MgIrSn4 (space group #140) was studied in r2SCAN meta-GGA, where its atomic volume equals 22.4 Å^3/atom.